We ran r2SCAN meta-GGA on monoclinic Hf₃NiGe₃ (C2/m, #12) and found that its formation energy is -0.72 eV per atom.
We ran r2SCAN meta-GGA on Y3Mg2CrS8 (R-3m) and found that its formation energy is -1.90 eV per atom.
When cubic ordered Ga₀.₈₇₅Al₀.₁₂₅As (F4̄3m, #216) is calculated with r2SCAN meta-GGA, the formation energy is -0.47 eV per atom.
We ran r2SCAN+rVV10 on tetragonal ordered Hg₀.₈Zn₀.₂Te₀.₂Se₀.₈ (I4̄m2, #119) and found that its formation energy is -0.31 eV per atom.
When rhombohedral Hf₃Ru₄In (R3̄m, #166) is calculated with r2SCAN meta-GGA, the formation energy is -0.71 eV per atom.
When orthorhombic La₃Cu₄Ge₄ (Immm, #71) is calculated with r2SCAN+rVV10, the formation energy is -0.69 eV per atom.
When Ti3C2N (Immm) is calculated with r2SCAN meta-GGA, the formation energy is -1.32 eV per atom.
We ran r2SCAN meta-GGA on WO3 (R3c) and found that its formation energy is -2.30 eV per atom. When WO3 (yellow, P21/c) is measured, the formation enthalpy is -840 kJ/mol (298 K).
When rhombohedral PtTa₁₁N₁₂ (R32, #155) is calculated with r2SCAN meta-GGA, the formation energy is -1.13 eV per atom.
We ran r2SCAN meta-GGA on tetragonal ThRuAsN (P4/nmm, #129) and found that its formation energy is -1.34 eV per atom.
When Mo13O33 (P1) is calculated with r2SCAN+U, the formation energy is -1.92 eV per atom.
When Ba6Ag5 (C2/m) is calculated with r2SCAN meta-GGA, the formation energy is -0.23 eV per atom.
We ran r2SCAN+rVV10 on monoclinic ThTe₂Br₂ (C2/m, #12) and found that its formation energy is -1.43 eV per atom.
We ran r2SCAN meta-GGA on Sc3Co4P4 (Immm) and found that its formation energy is -1.06 eV per atom.
When hexagonal ErPdSn (P6̄2m, #189) is calculated with r2SCAN meta-GGA, the formation energy is -0.99 eV per atom.
When trigonal GaSiO₃ (P3̄1m, #162) is calculated with r2SCAN+rVV10, the formation energy is -2.50 eV per atom.
When trigonal Ir₃InGa₂ (P3̄m1, #164) is calculated with r2SCAN meta-GGA, the formation energy is -0.27 eV per atom.
When monoclinic NaYW₂O₈ (C2/m, #12) is calculated with r2SCAN meta-GGA, the formation energy is -2.75 eV per atom.
When tetragonal ZnIn₂SnAs₄ (I4̄2m, #121) is calculated with r2SCAN+rVV10, the formation energy is -0.30 eV per atom.
We ran r2SCAN meta-GGA on Tm3Mg2Al (P4/mmm) and found that its formation energy is -0.21 eV per atom.
We ran r2SCANh on rhombohedral Zr₈O₇Se₈S (R3, #146) and found that its formation energy is -2.51 eV per atom.
We ran r2SCAN meta-GGA on orthorhombic HfAsTe (Immm, #71) and found that its formation energy is -0.90 eV per atom.
When BaZn7O8 (P3m1) is calculated with HSE06 hybrid DFT, the formation energy is -1.58 eV per atom.
We ran r2SCAN meta-GGA on PtGeSb (P2/m) and found that its formation energy is -0.37 eV per atom.
When Cd3ZnO4 (Pmn21) is calculated with r2SCAN meta-GGA, the formation energy is -1.29 eV per atom.
We ran r2SCAN meta-GGA on tetragonal CaSc₂Rh₄Ge₃ (P4̄m2, #115) and found that its formation energy is -0.68 eV per atom.
When orthorhombic BiSnSe₂Br (Pnma, #62) is calculated with r2SCAN+rVV10, the formation energy is -0.54 eV per atom.
When CrHf4N5 (R-3m) is calculated with r2SCAN meta-GGA, the formation energy is -1.65 eV per atom.
When tetragonal SrCd₁₅Zn₁₆Se₃₂ (I4̄m2, #119) is calculated with HSEsol, the formation energy is -0.81 eV per atom.
When orthorhombic LaYO3 (Pnma) is calculated with r2SCAN+rVV10, the formation energy is -3.82 eV per atom.
We ran r2SCAN meta-GGA on orthorhombic TlSr₇Mg₁₆O₂₄ (Fmmm, #69) and found that its formation energy is -2.79 eV per atom.
When Hf7SiO16 (P1) is calculated with SCAN, the formation energy is -3.60 eV per atom.